First-principles data

| Crystal | Symmetry | Theory | Remark | Result |
|---|---|---|---|---|
| GeMg2O8Sn2 | No. 12 | MACE-MPA-0 (machine-learned potential) | - | VRH shear modulus G 36.52 GPa; E_Hill 96.90 GPa; Poisson's ratio from the Hill-averaged bulk and shear moduli 0.327; polycrystalline longitudinal sound velocity 5.274 km/s; transverse wave speed c_T in a polycrystalline solid 2.675 km/s; θ_D from elastic constants 388.0 K |
| TaMn5Al4 | P4/mmm | r²SCAN | doubtful | VRH shear modulus G 50.46 GPa; E_Hill 128.7 GPa; elastic stiffness c11 123.5 GPa; elastic stiffness c12 105.1 GPa; elastic stiffness c13 69.78 GPa; elastic stiffness c33 128.1 GPa |
| CdGeIn2N4 | No. 121 | PBEsol | - | VRH shear modulus G 61.09 GPa; E_Hill 160.9 GPa; elastic stiffness c11 202.4 GPa; elastic stiffness c12 120.2 GPa; elastic stiffness c13 124.8 GPa; elastic stiffness c33 176.0 GPa |
| ordered Cd0.4Hg0.6S0.4Te0.6 | No. 160 | PBEsol | - | VRH shear modulus G 14.34 GPa; E_Hill 39.00 GPa; elastic stiffness c11 69.38 GPa; elastic stiffness c12 35.92 GPa; elastic stiffness c13 32.55 GPa; elastic stiffness c33 77.61 GPa |
| ordered Zn0.2Cd0.8Se0.4S0.6 | No. 5 | PET-MAD-S 1.6 (machine-learned potential) | - | VRH shear modulus G 17.99 GPa; E_Hill 48.93 GPa; highest zone-center phonon frequency of the computed cell 296.2 cm-1; ΔH_mix relative to ZnCd4Se5 (I-4) and ZnCd4S5 (I-4) 2.985 meV atom⁻¹; Poisson's ratio from the Hill-averaged bulk and shear moduli 0.360; polycrystalline longitudinal sound velocity 4.039 km/s |
| Ca6FO5 | No. 12 | SevenNet-0 (machine-learned potential) | - | VRH shear modulus G 46.23 GPa; E_Hill 115.4 GPa; Poisson's ratio from the Hill-averaged bulk and shear moduli 0.248; polycrystalline longitudinal sound velocity 6.507 km/s; transverse wave speed c_T in a polycrystalline solid 3.765 km/s; θ_D from elastic constants 511.4 K |
| Fe2Mn5Ni3 | No. 123 | SevenNet-l3i5 (machine-learned potential) | - | VRH shear modulus G 65.82 GPa; E_Hill 175.9 GPa; elastic stiffness c11 217.1 GPa; elastic stiffness c12 188.6 GPa; elastic stiffness c13 134.2 GPa; elastic stiffness c33 263.8 GPa |
| N6RuTi3Zr2 | No. 12 | PET-OMat-S (machine-learned potential) | - | VRH shear modulus G 117.5 GPa; E_Hill 304.2 GPa; Poisson's ratio from the Hill-averaged bulk and shear moduli 0.294 |